Simulation summary

amorphous indium-zinc oxide (1:1 In:Zn), Zn atom (bonded to 4 O; 3.62 Å from the defect) at an O vacancy with one H 2.2 Å away (charge -1; as H on metal; the missing O was bonded to 2 In and 1 Zn; the metals nearest to the vacant site are Zn at 1.7 Å, In at 1.7 Å, In at 1.9 Å, Zn at 3.1 Å and Zn at 3.5 Å) | HSE06 on r2SCAN geometries (remark: such values missed their lab check; a learned potential made the glass; it may ionize in a larger cell; metals trap two of the electrons, and in HSE06 such forms are almost never as stable as charge +1) | ⁶⁷Zn NQCC (C_Q): 29.7 MHz
amorphous gallium-zinc oxide (1:1 Ga:Zn), Zn atom (bonded to 3 O at 1.86 to 2.09 Å), defect-free, quenched sample 6 | LAK on r2SCAN geometries (remark: such values missed their lab check; a learned potential made the glass) | ⁶⁷Zn NQCC (C_Q): 47.2 MHz
a-InGaZnO (In:Ga:Zn = 1:3:2), Zn atom (bonded to 5 O; 3.56 Å from the defect) at an O vacancy (charge 0; the missing O was bonded to 1 In, 2 Ga and 1 Zn; nearest metals In at 1.6 Å, Ga at 2.0 Å, Zn at 2.1 Å, Ga at 2.2 Å and Zn at 3.6 Å) | r2SCAN (remark: such values missed their lab check; a learned potential made the glass) | ⁶⁷Zn NQCC (C_Q): -17.8 MHz | electric field gradient asymmetry parameter: 0.70
amorphous indium-zinc oxide (1:3 In:Zn), Zn atom (bonded to 4 O; 3.86 Å from the defect) at an O vacancy holding one H (charge -1; as H on metal; the missing O was bonded to 1 In and 3 Zn; nearest metals Zn at 1.9 Å, Zn at 2.0 Å, Zn at 2.1 Å, In at 2.2 Å and Zn at 3.1 Å) | LAK on r2SCAN geometries (remark: such values missed their lab check; a learned potential made the glass; it may ionize in a larger cell; metals trap two of the electrons, and in HSE06 such forms are almost never as stable as charge +1) | ⁶⁷Zn NQCC (C_Q): 20.4 MHz
amorphous In-Ga-Zn oxide (In:Ga:Zn = 2:1:3), Zn atom (bonded to 4 O; to 5 O without the defect; 2.75 Å from the defect) at interstitial H (charge -1; as H on metal; nearest metals Zn at 1.6 Å, Zn at 1.7 Å, Zn at 2.8 Å, Zn at 2.8 Å and Ga at 3.0 Å) | r2SCAN (remark: such values missed their lab check; a learned potential made the glass; usually not the lowest form at this charge) | ⁶⁷Zn NQCC (C_Q): -19.0 MHz | electric field gradient asymmetry parameter: 0.30
a-InGaZnO (In:Ga:Zn = 1:1:2), Zn atom (with a share of the trapped electrons; neighbours O at 2.07, 2.12 and 2.15 Å; nearest metal Ga at 2.34 Å; 3.4 Å from the defect) at interstitial H (charge -1; as a hydroxyl; nearest metals Ga at 2.3 Å, Zn at 2.5 Å, Ga at 2.5 Å, Ga at 2.8 Å and Zn at 3.0 Å) | HSE06 on r2SCAN geometries (remark: such values missed their lab check; a learned potential made the glass; metals trap two of the electrons, and in HSE06 such forms are almost never as stable as charge +1; includes a lasting rearrangement of the glass; the sign means little, as η is near 1) | ⁶⁷Zn NQCC (C_Q): 28.8 MHz | electric field gradient asymmetry parameter: 0.93
a-InGaZnO (In:Ga:Zn = 1:1:4), Zn atom (neighbours O at 1.90 and 1.92 Å; H at 1.60 Å; nearest metal Zn at 2.98 Å; 1.6 Å from the defect) at an O vacancy with one H 3.0 Å away (charge -1; as H on metal; the missing O was bonded to 1 In and 2 Zn; the metals nearest to the vacant site are In at 1.5 Å, Zn at 1.7 Å, Zn at 2.6 Å, Ga at 3.1 Å and Zn at 3.1 Å) | HSE06 on r2SCAN geometries (remark: such values missed their lab check; a learned potential made the glass; metals trap two of the electrons, and in HSE06 such forms are almost never as stable as charge +1) | ⁶⁷Zn NQCC (C_Q): 51.1 MHz | electric field gradient asymmetry parameter: 0.22
amorphous indium-zinc oxide (1:2 In:Zn), Zn atom (bonded to 5 O; 3.29 Å from the defect) at interstitial H (charge -1; as H on metal; nearest metals In at 1.9 Å, In at 2.0 Å, Zn at 2.8 Å, In at 2.9 Å and Zn at 3.1 Å) | LAK on r2SCAN geometries (remark: such values missed their lab check; a learned potential made the glass; usually not the lowest form at this charge) | ⁶⁷Zn NQCC (C_Q): -34.8 MHz
amorphous gallium-zinc oxide (1:2 Ga:Zn), Zn atom (bonded to 5 O; 2.77 Å from the defect) at interstitial H (charge +1; as a hydroxyl; nearest metals Zn at 2.3 Å, Zn at 2.5 Å, Ga at 2.6 Å, Zn at 2.8 Å and Zn at 2.9 Å) | r2SCAN (remark: such values missed their lab check; a learned potential made the glass) | ⁶⁷Zn NQCC (C_Q): -24.3 MHz | electric field gradient asymmetry parameter: 0.18
amorphous gallium-zinc oxide (5:1 Ga:Zn), Zn atom (bonded to 4 O; 3.03 Å from the defect) at an O vacancy holding two H (charge +2; as one H on metal and a hydroxyl; the missing O was bonded to 3 Ga; nearest metals Ga at 1.9 Å, Ga at 2.0 Å, Ga at 2.1 Å, Zn at 3.0 Å and Ga at 3.1 Å) | LAK on r2SCAN geometries (remark: such values missed their lab check; a learned potential made the glass) | ⁶⁷Zn NQCC (C_Q): -11.6 MHz
amorphous indium-zinc oxide (2:1 In:Zn), Zn atom (bonded to 4 O; to 5 O without the defect; 3.71 Å from the defect) at an O vacancy holding one H (charge +1; as H on metal; the missing O was bonded to 4 In; nearest metals In at 2.1 Å, In at 2.2 Å, In at 2.4 Å, In at 2.8 Å and Zn at 3.7 Å) | r2SCAN (remark: such values missed their lab check; a learned potential made the glass; the structure isn't a minimum in HSE06) | ⁶⁷Zn NQCC (C_Q): 30.7 MHz | electric field gradient asymmetry parameter: 0.26
amorphous In-Ga-Zn oxide (In:Ga:Zn = 1:4:1), Zn atom (bonded to 5 O at 1.91 to 2.50 Å), defect-free, quenched sample 7 | r2SCAN with semicore states (remark: such values missed their lab check; a learned potential made the glass) | ⁶⁷Zn NQCC (C_Q): -30.4 MHz
a-InGaZnO (In:Ga:Zn = 1:2:1), Zn atom (bonded to 4 O; 3.80 Å from the defect) at an O vacancy with one H 3.5 Å away (charge -1; as H on metal; the missing O was bonded to 1 In and 2 Ga; the metals nearest to the vacant site are In at 1.5 Å, Ga at 1.7 Å, In at 2.6 Å, Ga at 2.9 Å and Ga at 3.2 Å) | LAK on r2SCAN geometries (remark: such values missed their lab check; a learned potential made the glass; metals trap two of the electrons, and in HSE06 such forms are almost never as stable as charge +1) | ⁶⁷Zn NQCC (C_Q): -13.1 MHz
low-density non-crystalline InGaZnO$_{4}$ (mass density 5.53 g/cm³), Zn atom (bonded to 3 O and 1 H; to 3 O without the defect; 1.68 Å from the defect) at two interstitial H from a split H2 (charge 0; as one H on metal and a hydroxyl; the metals nearest to either H are Zn at 1.7 Å, Zn at 1.7 Å, Zn at 2.3 Å, Ga at 2.4 Å and Ga at 2.6 Å) | r2SCAN (remark: such values missed their lab check; a learned potential made the glass) | ⁶⁷Zn NQCC (C_Q): -10.6 MHz | electric field gradient asymmetry parameter: 0.73
amorphous In-Ga-Zn oxide (In:Ga:Zn = 2:1:2), Zn atom (bonded to 5 O; 2.50 Å from the defect) at interstitial H (charge -1; as a hydroxyl; nearest metals Zn at 2.4 Å, Zn at 2.5 Å, In at 2.7 Å, In at 2.9 Å and In at 3.0 Å) | r2SCAN (remark: such values missed their lab check; a learned potential made the glass; it may ionize in a larger cell; metals trap two of the electrons, and in HSE06 such forms are almost never as stable as charge +1; includes a lasting rearrangement of the glass) | ⁶⁷Zn NQCC (C_Q): 20.5 MHz | electric field gradient asymmetry parameter: 0.54
a-InGaZnO (In:Ga:Zn = 3:2:1), Zn atom (bonded to 4 O at 1.93 to 2.02 Å) (the higher in coupling of 2 such), defect-free, quenched sample 7 | LAK on r2SCAN geometries (remark: such values missed their lab check; a learned potential made the glass) | ⁶⁷Zn NQCC (C_Q): 25.6 MHz